DFT results

* ordered Mg₀.₅Cd₀.₅Te (P4/mmm, tetragonal): r2SCAN a-axis length 4.258 angstrom, c lattice constant 6.037 angstrom, ρ 5.946 g cm⁻³, mean nearest-neighbor separation 3.011 angstrom, avg. distance from Te to its 6 NNs 3.013 angstrom
* CoRh₃ (Pm3̄m, cubic): PBEsol+SOC net spin moment 0.68 μB/atom
* Ce2CuAgO2S2 (P-4m2), 1 + 1 superlattice: MACE-MPA-0 (machine-learned potential) mean atomic volume 17.2 Å3/atom
* NY₄ (C2/c, monoclinic): vdW-DF-cx (remark: doubtful: it includes the strain energy of another functional's geometry) E_f -0.60 eV/atom
* ordered HfAuIn₀.₅Ga₀.₅ (R3m, rhombohedral), 2 + 2 superlattice: PBEsol E_f -0.48 eV/atom
* TaV₅ (P3̄m1, trigonal): PBEsol DOS within ~0.4 eV of EF 1.574 states/eV per atom
* In₂Sn₃Sr₂ (C2/m, monoclinic): SevenNet-l3i5 (machine-learned potential) mean atomic volume 31.0 Å3/atom
* ZnGePSb (Cc): PBEsol E_f -0.07 eV/atom
* A15 PdTi₃: optB86b-vdW (remark: doubtful: it includes the strain energy of another functional's geometry) E_f -0.36 eV/atom
* ordered SrGe₀.₂₅Si₀.₇₅ (Pmm2, orthorhombic): PBEsol E_f -0.55 eV/atom
* Co4LiGaGe2 (P4/nmm), 2 + 2 superlattice: PET-OMat-S (machine-learned potential) E_f -0.21 eV/atom
* CoPdPt6Si2Ge2 (Pm), 1 + 1 superlattice: PBEsol DOS within ~0.4 eV of EF 0.333 states/eV per atom
* AgO₂Y (P6₃/mmc, hexagonal): HSE06 mean atomic volume 16.5 Å3/atom
* ordered BaZr₀.₅Ti₀.₅O₃ (Cmcm, orthorhombic), 2 + 2 superlattice: HSE06 ρ 6.212 g cm⁻³, mean nearest-neighbor separation 2.172 angstrom, a-axis length 8.157 angstrom, lattice constant b 11.57 angstrom, c lattice constant 5.774 angstrom, avg. distance from Ti to its 6 NNs 1.990 angstrom
* CNbTi (P3̄m1, trigonal), 2 + 2 superlattice: PBEsol DOS within ~0.4 eV of EF 0.784 states/eV per atom
* BSe, 2D form, two layers, parallel, Se over B: r²SCAN+D3(BJ) theoretical direct band gap 3.286 eV